| crystal | system | method | remark | result |
|---|---|---|---|---|
| baddeleyite-type HfO2 | missing oxygen atom complexed with sulfur replacing oxygen (v_O–S_O), charge -2, on the O site with 3 Hf at 2.04 to 2.14 Å, atom: Hf with 5 O at 2.08 to 2.24 Å and 1 S at 2.41 Å, 2.1 Å from the defect | r2SCAN ΔSCF | such values missed their lab check, which had only other elements; the frozen core may make Hf's shifts 10 to 20% too large | initial-state contribution to the Hf 4f core-level shift relative to the perfect crystal -0.89 eV |
| Zn/Ti co-doped rocksalt Al0.67Sc0.33N with 2.08% Zn and 2.08% Ti on the cation sites | fully relaxed, single Al30Sc16TiZnN48 SQS | r2SCAN+rVV10 | - | ECN(Al) 5.8; average bond length of Al 2.070 Å; ECN(Sc) 5.9; average bond length of Sc 2.163 Å; ECN(Zn) 5.8; average bond length of Zn 2.167 Å |
| amorphous In-Ga-Zn oxide (In:Ga:Zn = 1:4:1) | O atom (bonded to 2 Ga and 1 Zn; 2.42 Å from the defect) at an O vacancy (charge +2; the missing O was bonded to 2 Ga and 1 Zn; nearest metals Ga at 2.1 Å, Ga at 2.4 Å, Ga at 2.8 Å, Ga at 3.0 Å and Zn at 3.2 Å) | r²SCAN | such values missed their lab check; a learned potential made the glass | oxygen-17 quadrupolar coupling C_Q 5.13 MHz; quadrupolar asymmetry 0.32 |
| bare GaN(10-10) | Mg atom (bonded to 4 C, and to 2 N of the surface) of intact adsorbed MgCp2, coverage 1.01 per nm² | r2SCAN ΔSCF on r2SCAN+rVV10 geometries | not checked against measurements; partly dissociated, with a bond stretched by over 18% | Mg 2p3/2 binding energy shift with respect to the Mg atom bonded to 10 C in MgCp2 vapour -0.79 eV; initial-state part of the Mg 2p3/2 shift (relative to Mg bonded to 10 C in gaseous MgCp2) 0.76 eV; final-state (screening) part of the Mg 2p3/2 shift (relative to Mg bonded to 10 C in gaseous MgCp2) -1.55 eV |